Computed values

Calculations on Ca3Zn2Ga (space group P-3m1) with DFT (PBEsol) yield a K_0 of 39 GPa.
With hybrid DFT (HSE06), we obtain for the (11-20) surface of LaCu2InO4 (space group P-3m1) (9.0 Å film) an average nearest-neighbor distance of 1.917 Å, a separation of the film's two opposite outermost atomic planes of 7.583 Å and a shortest interatomic contact of 1.802 Å.
With PBEsol+D3(BJ), we obtain for Mg6Bi2N (space group Fm-3m) a calculated VBM–CBM gap of 0.00 eV.
With hybrid DFT (HSE06), we obtain for BaMgCu₂ (space group P6₃/mmc, No. 194) (remark: doubtful: it includes the strain energy of another functional's geometry) an E_f of -0.07 eV/atom.